- Li2MgSnTe4 in I-4: PBEsol harmonic average of the effective mass of holes over crystal directions 0.391 m_0
- CaBi2O6 in P-31m, -0.5% (10-10) biaxial strain: PBEsol (remark: doubtful) harmonic average of the effective mass of holes over crystal directions 3.490 m_0
- ordered Cd0.5Mg0.375Zn0.125S0.25Te0.75 in Cm: PBEsol harmonic average of the effective mass of holes over crystal directions 0.302 m_0
- CHI3 in P63, at 8 GPa: rVV10 (remark: doubtful) harmonic average of the effective mass of holes over crystal directions 0.457 m_0
- SiP2O6F2 in P-3: GLLB-SC (remark: doubtful) harmonic average of the effective mass of holes over crystal directions 3.463 m_0
- cuprite (copper(I) oxide): BEEF-vdW harmonic average of the effective mass of holes over crystal directions 0.570 m_0 [experiment: hole mass 0.58 m_e (cyclotron resonance)]
- GaNCl in C2/m: r2SCAN+rVV10 (remark: doubtful) harmonic average of the effective mass of holes over crystal directions 1.090 m_0
- LiBaYICl5 in P1, using the LiBaBiICl5 cell parameters: PBEsol (remark: doubtful) harmonic average of the effective mass of holes over crystal directions 3.806 m_0